DFT results

the Ca adatom on Si-terminated R-3m CaSi2(0001), ideal cut, lowest-energy termination / r²SCAN (remark: not checked against measurements; this ideal face wouldn't be stable in equilibrium) / ΔEf^eff vs. stoichiometric bulk at 300 °C: 0.03 eV
gaseous PdBr2, name: palladium dibromide / ωB97M-V//ωB97X-D3(BJ) / Eel(S = 1) − Eel(S = 0): 0.15 eV
a-In-Ga-O (cation ratio In:Ga = 2:1), O atom (bonded to 2 In and 1 Ga; to 3 In and 1 Ga without the defect; 2.78 Å from the defect) at an O vacancy holding one H (charge -1; as H on metal; the missing O was bonded to 3 In and 1 Ga; nearest metals In at 1.7 Å, Ga at 2.2 Å, In at 2.2 Å, Ga at 2.5 Å and Ga at 3.5 Å) / r²SCAN (remark: not checked against measurements; a learned potential made the glass; metals trap two of the electrons, and in HSE06 such forms are almost never as stable as charge +1; without the cell's charged background, about 0.2 eV higher per unit of positive charge; with the core hole its sign may differ) / O 1s binding energy shift in the initial-state approximation, relative to the O mean in the pristine film: 0.03 eV / change in the atom's initial-state O 1s binding energy on introducing the defect: -0.36 eV
regular O atom near the interface of amorphous Al2O3 on β-Ga2O3(-201), 5.0 Å into the amorphous Al2O3 from interface 1, total charge +1, reaction: O-H → H on another O, sought towards the channel's middle / HSE06 + transition-state theory with a kT/h prefactor (remark: one path at one site in one model; not checked against measurements) / log10 of the ZPE-corrected forward rate constant in s⁻¹ at 125 °C: 2.2 / log10 of the ZPE-corrected forward rate constant in s⁻¹ at 400 °C: 6.8
CHNH2* dissociation to NH2* + CH* on NiSi2(111)-Si / RPBE//rev-vdW-DF2 / activation energy from the adsorbed reactant: 1.23 eV
reaction Al(CH3CH(CH2)CH3)3* → Al(CH3CH(CH2)CH3)2* + CH3CH(CH2)CH3* on Al-terminated θ-CuAl2(001) precovered with 15.9 Al per nm², supercell area of 1.83 nm² / RPBE//rev-vdW-DF2 (remark: the surface itself rearranges; a bond is so stretched that an adsorbate may be little more than its pieces; an adsorbed state may be short-lived; no saddle was found on the path; the reactant is unbound in this method, so this means little; the top lies below the separated reactants or products) / proposed-path barrier height above the adsorbed initial state: -0.05 eV
SiHF3* → SiHF2* + F* on the Si-terminated tetragonal MoSi2(112) surface / RPBE//rev-vdW-DF2 / activation energy from the adsorbed reactant: 1.06 eV / transition-state level on the energy profile, with the gas-phase reactant as zero: 1.15 eV
bare α-Al2O3(0001), Si atom (bonded to H and 3 Cl, and to O of the surface) of intact adsorbed SiHCl3, coverage 0.73 per nm² / r²SCAN on r²SCAN+rVV10 geometries (remark: at best metastable, as a reacted form is lower; a bond of the surface opens) / initial-state Bader charge of Si (no core hole): 2.93 e / Bader charge on Si in the core-hole state, including the charge of the hole: 2.37 e / change in adsorbate Bader electron population from the ground state to the core-hole state (overestimates electron transfer): 0.31
solid Ga2(C10H22N2O2)(iPr)4 (C10H22N2O2 has SMILES CC(C)(C)N([O-])CCN([O-])C(C)(C)C), crystal of discrete molecules packed in P21/c, 4 f.u. in the primitive cell / PBE0-D4//rev-vdW-DF2 (remark: the same calculation in rev-vdW-DF2 missed its lab check on differences between like compounds) / E_sub (no ZPE or thermal corrections): 120.1 kJ mol⁻¹ / ΔH_subl at 298 K (est., static energy less 2RT): 115.1 kJ mol⁻¹ / D4 vdW part of the vibrationless sublimation energy: 138.3 kJ mol⁻¹
Sc-doped wurtzite AlN with Sc on 50% of cation sites, (0001) film, biaxial strain ε = -1%, one quasi-random cation arrangement in an Al24Sc24N48 cell / r²SCAN+rVV10 / average Bader charge of Al: 2.49 e / average Bader charge of Sc: 1.88 e / average Bader charge of N: -2.19 e
the aqueous conversion of [MoO2(C4H4O5)(H2O)2] (distorted octahedral, singlet, ligand bound by 1 alcohol O and 1 carboxyl O, protonated at carboxyl O) to [MoO2(C4H5O5)(OH)(H2O)] (octahedral, singlet, ligand bound by 1 alcohol OH and 1 carboxyl O, protonated at carboxyl O and coordinated alcohol O), balanced by liquid water; ligand, in any protonation state: L-malate / r²SCAN-D4/SMD//B3LYP-D4 with no outer waters (remark: not checked against measurements) / standard ΔG at 25 °C: -1.4 kJ mol⁻¹
surface decomposition of Ru(CH3CH)* to Ru* + CH3CH* over Ru(10-11) / harmonic transition-state theory on RPBE//rev-vdW-DF2 (remark: an earlier saddle may be higher) / log10 of the forward rate constant in s⁻¹ at 200 °C: 8.5 / log10 of the forward rate constant in s⁻¹ at 300 °C: 9.3 / log10 of the forward rate constant in s⁻¹ at 400 °C: 9.8 / log10 of the reverse rate coefficient in s⁻¹ per surface site at 300 °C, for unit coverages of the reacting species: 6.6
Cu(111) clean surface, reaction AlMe3 → AlMe2* + Me* (dissociative adsorption), 0.88 nm² supercell / r²SCAN+rVV10 (remark: this method missed its lab check on barriers) / Ea (relative to the adsorbed state): 0.17 eV / ETS relative to separated reactants: -0.93 eV / activation energy for the back reaction: 0.19 eV / overall energy barrier (largest rise from any state to a later one): 0.17 eV
gas-phase dissociative electron attachment e⁻ + MoCl5(NHMe) → MoCl4(NHMe) + Cl⁻ / r²SCAN-D4//ωB97X-D3(BJ) (remark: not checked against measurements) / reaction threshold energy from thermochemistry at 0 K: -1.94 eV
a-InGaZnO4 at a low density of 4.75 g/cm³, O atom (bonded to 1 In and 2 Ga; 3.71 Å from the defect) at an O vacancy holding one H (charge -1; as H on metal; the missing O was bonded to 1 In, 1 Ga and 1 Zn; nearest metals In at 1.7 Å, Zn at 1.8 Å, Ga at 2.3 Å, In at 3.7 Å and In at 4.2 Å) / r²SCAN (remark: not checked against measurements; a learned potential made the glass; metals trap two of the electrons, and in HSE06 such forms are almost never as stable as charge +1; without the cell's charged background, about 0.2 eV higher per unit of positive charge; with the core hole its sign may differ) / O 1s binding energy shift in the initial-state approximation, relative to the O mean in the pristine film: -0.17 eV / change in the atom's initial-state O 1s binding energy on introducing the defect: -0.25 eV
monoclinic hafnium dioxide, copper atom occupying a hafnium lattice site, charge +1, spin 1, about C1 symmetry, nucleus: O with 1 Cu at 1.80 Å and 2 Hf at 2.08 to 2.20 Å, 2.62 Å from the atom with the most spin / DD-PBE0 on HSE06 geometries (remark: a lower, rearranged state exists; the ground state is unsure) / isotropic ¹⁷O hyperfine constant A_iso: -1.69 MHz / electron–nuclear dipolar coupling constant T for ¹⁷O (A∥ = A_iso + 2T): -4.11 MHz / ¹⁷O quadrupole coupling constant: -8.00 MHz / Voronoi spin population of the atom: 0.040 electrons
neutral Ni atom interacting with a neutral Os atom in vacuum, for the lowest state found, signed by the polarity of the osmium end / scalar-relativistic r²SCAN / dipole moment μ at an interatomic distance of 0.8 Å: 1.33 D / dipole moment μ at an interatomic distance of 0.9 Å: 1.26 D / dipole moment μ at an interatomic distance of 1 Å: 1.24 D / dipole moment μ at an interatomic distance of 1.1 Å: 1.24 D / dipole moment μ at an interatomic distance of 1.2 Å: 1.11 D / dipole moment μ at an interatomic distance of 1.3 Å: 0.82 D
gas-phase ion-pair formation e⁻ + SnMe(OMe)3 → Sn(OMe)3⁻ + CH3⁺ + e⁻ / B2GP-PLYP-D3(BJ)//ωB97X-D3(BJ) (remark: not checked against measurements) / reaction threshold energy from thermochemistry at 0 K: 9.50 eV
gaseous Ru(CO)(PF3), name: carbonyl(trifluorophosphine)ruthenium / binary-encounter-Bethe (BEB) theory on Hartree-Fock orbitals with an ωB97M-V threshold (remark: not checked against measurements; Hartree-Fock's electronic state may differ from DFT's; a ground state's spin is unsure) / total EI cross section (8 eV): 0.0809 Å² / total EI cross section (10 eV): 0.472 Å² / total EI cross section (12 eV): 1.24 Å² / total EI cross section (15 eV): 2.40 Å² / total EI cross section (20 eV): 4.39 Å² / total EI cross section (30 eV): 8.31 Å²
amorphous In-Ga oxide (In:Ga = 1:5), Ga atom (bonded to 4 O; 3.40 Å from the defect) at interstitial H (charge +1; as a hydroxyl; nearest metals Ga at 2.4 Å, Ga at 2.5 Å, In at 2.5 Å, Ga at 2.8 Å and Ga at 2.9 Å) / r²SCAN (remark: such values missed their lab check; a learned potential made the glass) / ⁷¹Ga quadrupolar coupling constant C_Q: 21.6 MHz / η (EFG): 0.14
gas-phase reaction Te(iPr)2 + H2O → Te(iPr)(OH) + C3H8 / transition-state theory on CCSD(T)//PBE0-D3(BJ) (remark: not checked against measurements; the barrier from the reactants' complex may be much higher) / log10 of the effective first-order rate constant in s⁻¹ for 100 Pa of coreactant at 200 °C: -25.4 / log10 of the effective first-order rate constant in s⁻¹ for 100 Pa of coreactant at 300 °C: -20.4 / log10 of the effective first-order rate constant in s⁻¹ for 100 Pa of coreactant at 400 °C: -17.0
Si–N bond-breaking reaction between H2SO4 and Si(NH2)2F-NHSiH3 (silicon nitride in the cluster approximation) under aqueous conditions, 3 further explicit waters, etchant at 1 mol/L, its parts already together, a second alternative to the lowest path found, associative path / PBE0-D3(BJ)/SMD//B3LYP-D4 (remark: this method missed its lab check; the vibrations don't confirm a saddle; ωB97M-V's Si-N barriers are far below those from measured etch rates) / maximum Gibbs energy rise from the reactants or any minimum to a later transition state at 25 °C: 37.6 kJ mol⁻¹
gaseous diethyl sulfide (Et2S), C atom (bonded to 3 H and C; one of 2 alike), isolated, in vacuum / r²SCAN+rVV10 / bond length d(C-H): 1.09 Å / d(C–C): 1.52 Å
hydrolysis of the Ge–O bond in the GeO2 cluster model Ge(OH)F2-OGe(OH)3 by H2O in aqueous solution, in neat water with 3 additional explicit waters, associative route / PBE0-D3(BJ)/SMD//B3LYP-D4 (remark: this method missed its lab check; in ωB97M-V/SMD it lies below a neighboring minimum, so is no barrier from that side) / ΔG(TS3, H transfer) vs. separated reactants at 25 °C: 4.0 kJ mol⁻¹ / relative Gibbs energy of TS4 (hydrogen transfer, 25 °C, separated reactants taken as zero): 13.0 kJ mol⁻¹